compound	symmetry	theory	result
Hf2ZrS6	P-3m1	PBE+D3(BJ)	directional harmonic mean hole mass ⟨1/mh*⟩⁻¹ 0.636 m_e
Ca3PBi	#221	PBE	computed electronic band gap 0.17 eV